DFT results

Compound; Symmetry; System; Method; Result; measured
YGaAl2N4; P3m1; -; PBEsol; "lowest optical phonon at the zone centre (negative if imaginary) 62.38 cm⁻¹; mean electronic relative permittivity 6.081; long-wavelength refractive index (mean over directions) 2.466; birefringence (extraordinary less ordinary index) -0.110"; -
CeZrNi4; F-43m; -; PET-OMat-S (machine-learned potential); lowest optical phonon at the zone centre (negative if imaginary) 85.75 cm⁻¹; -
Na2MgSn; P63/mmc; +1.5% biaxial strain in the (0001) plane; PET-OMat-S (machine-learned potential); lowest optical phonon at the zone centre (negative if imaginary) 46.23 cm⁻¹; -
ZrVN2; P-3m1; -4.5% biaxial strain in the (0001) plane; RPBE; lowest optical phonon at the zone centre (negative if imaginary) 181.8 cm⁻¹; -
HfZr3O8; P-42m; -1% biaxial strain in the (001) plane; PBEsol; "lowest optical phonon at the zone centre (negative if imaginary) 103.1 cm⁻¹; mean electronic relative permittivity 5.472; long-wavelength refractive index (mean over directions) 2.339; birefringence (extraordinary less ordinary index) -0.096"; -
CuInHf2O6; P4/mmm; -; SevenNet-l3i5 (machine-learned potential); lowest optical phonon at the zone centre (negative if imaginary) -202.7 cm⁻¹; -
TaWCN; P-6; -; PET-OMat-S (machine-learned potential); lowest optical phonon at the zone centre (negative if imaginary) 123.5 cm⁻¹; -
willemite-II trisilicon tetranitride; -; at 8 GPa; PBEsol; lowest optical phonon at the zone centre (negative if imaginary) 270.6 cm⁻¹; -
Ge3Si; P3m1; +0.75% biaxial strain in the (0001) plane; Tersoff (force field); lowest optical phonon at the zone centre (negative if imaginary) 73.21 cm⁻¹; -
Mn2Fe5; R-3m; -; MEAM (force field); lowest optical phonon at the zone centre (negative if imaginary) 44.59 cm⁻¹; -
Ag3Ni3Sn2; P4mm; -; SevenNet-0 (machine-learned potential); lowest optical phonon at the zone centre (negative if imaginary) 40.93 cm⁻¹; -
diantimony tritelluride; R-3m; -0.75% uniaxial strain along [11-20]; PBE+D3(BJ); lowest optical phonon at the zone centre (negative if imaginary) 51.94 cm⁻¹; -
L12 Pd3Sn; Pm-3m; +1% uniaxial strain along [111]; r2SCAN; lowest optical phonon at the zone centre (negative if imaginary) 102.1 cm⁻¹; -
calcium carbodiimide; R-3m; +0.5% biaxial strain in the (0001) plane; PBEsol; "lowest optical phonon at the zone centre (negative if imaginary) 247.1 cm⁻¹; mean electronic relative permittivity 3.433; long-wavelength refractive index (mean over directions) 1.853"; -
LiCu2SbI6; P4/m; -; PBE; lowest optical phonon at the zone centre (negative if imaginary) -102.5 cm⁻¹; -
CdZn5STe5; P3m1; -; SevenNet-l3i5 (machine-learned potential); lowest optical phonon at the zone centre (negative if imaginary) 22.77 cm⁻¹; -
YAlBN3; P3m1; -; r2SCAN; lowest optical phonon at the zone centre (negative if imaginary) -241.5 cm⁻¹; -
Ge2NBr; Pmn2_1; -; LDA; lowest optical phonon at the zone centre (negative if imaginary) 70.64 cm⁻¹; -
YIn2BN4; I4/mmm; -; PBE; lowest optical phonon at the zone centre (negative if imaginary) -473.4 cm⁻¹; -
Sn3GeSe4; Cm; -; LDA; lowest optical phonon at the zone centre (negative if imaginary) 18.29 cm⁻¹; -
WMoSe4; -; sheet, +0.8% uniaxial strain along a shortest lattice vector; Stillinger-Weber (force field); lowest optical phonon at the zone centre (negative if imaginary) 121.8 cm⁻¹; -
silicon(IV) oxide; P3_121; +3.6% biaxial strain in the (0001) plane; r2SCAN; "lowest optical phonon at the zone centre (negative if imaginary) 108.1 cm⁻¹; mean electronic relative permittivity 2.307; long-wavelength refractive index (mean over directions) 1.519; birefringence (extraordinary less ordinary index) -0.003"; "unstrained SiO2 (quartz, P3121): refractive index 1.55 (visible range), size of the birefringence 0.009 (approximate value); unstrained SiO2 (α-quartz, P3121): electronic permittivity 2.4"
Ge2N2O; Cmc2_1; -; PBE; lowest optical phonon at the zone centre (negative if imaginary) 137.4 cm⁻¹; -
Cu2O; Pn-3m; +3% uniaxial strain along [111]; PET-OMat-S (machine-learned potential); lowest optical phonon at the zone centre (negative if imaginary) 65.34 cm⁻¹; -